First-principles data

| crystal | space group | system | functional | remark | result | observed |
|---|---|---|---|---|---|---|
| Pd₃Ge | Pm3̄m, #221 | - | PBEsol+DMFT | - | largest persistent d-electron local moment in the paramagnet 0.015 μ_B; maximum instantaneous local moment of a d shell 0.717 μ_B; effective mass enhancement 1.063 | - |
| Ga₄Ca₂Sr | Immm, #71 | ε_biax = +3.6% in the (001) plane, all other strains zero | DFT-r2SCAN | - | mean nearest-neighbour distance 2.879 angstrom | - |
| Ta2Si | I4/mcm | - | LDA (VWN) | - | calculated energy gap 0.00 eV | band gap 0 eV (metallic, no gap) |
| Al₇AuLa₂ | P4mm, #99 | - | DFT-PBEsol | without LO-TO splitting | maximum zone-center phonon frequency (no LO-TO splitting) 397 cm^-1 | - |
| NiTe | R3̄m, #166 | uniaxially strained by -2% along [11̄00] | r2SCAN+D3(BJ) | without LO-TO splitting | maximum zone-center phonon frequency (no LO-TO splitting) 248 cm^-1 | - |
| Cu₃Pt₄ | R3, #146 | - | DFT-r2SCAN | - | DOS within ~0.2 eV of EF 0.754 states/eV per atom | - |
| MgSrCs₂I₂Br₄ | I4/mmm, #139 | in the Cs₂CaMgI₂Br₄ lattice | DFT-PBEsol | without LO-TO splitting | maximum zone-center phonon frequency (no LO-TO splitting) 263 cm^-1 | - |
| PdNbTi₂ | Fm3̄m, #225 | - | SevenNet-0 (machine-learned potential) | - | lowest q = 0 optical phonon frequency ν_opt (minus sign if imaginary) 100.2 cm^-1 | - |